Simulation summary

subsurface O interstitial in NiSi(010) (Ni/Si termination), axes b < a < c, the most weakly bound atom of an adsorbed layer of 10.4 O atoms/nm² (6 per cell), with the others left on the surface, most stable site 2.15 to 4.3 Å deep | BEEF-vdW on rescaled rev-vdW-DF2 geometries (remark: the same calculation in rev-vdW-DF2 missed its lab check on pure metals) | energy relative to adsorbed O: 3.21 eV
interstitial O in the Ru(10-10) subsurface, the most weakly bound atom of an adsorbed layer of 4.3 O atoms/nm² (3 per cell), with the others left on the surface, most stable site up to 2.15 Å deep | r2SCAN+rVV10 on rescaled rev-vdW-DF2 geometries (remark: the same calculation in rev-vdW-DF2 missed its lab check on pure metals) | energy relative to adsorbed O: 3.37 eV
subsurface O interstitial at the Si-terminated Mo3Si(110) surface, the most weakly bound atom of an adsorbed layer of 10.3 O atoms/nm² (7 per cell), with the others left on the surface, most stable site 2.15 to 4.3 Å deep | BEEF-vdW on rescaled rev-vdW-DF2 geometries (remark: the same calculation in rev-vdW-DF2 missed its lab check on pure metals) | energy relative to adsorbed O: 3.20 eV
interstitial O beneath the TiN(100) surface, the most weakly bound atom of an adsorbed layer of 5.6 O atoms/nm² (4 per cell), with the others left on the surface, most stable site 2.15 to 4.3 Å deep | RPBE on rescaled rev-vdW-DF2 geometries (remark: the same calculation in rev-vdW-DF2 missed its lab check on pure metals; metastable, as a structure with a displaced host atom lies over 1 eV lower; reference state: metastable, as a structure with a displaced host atom lies lower) | energy relative to adsorbed O: 3.53 eV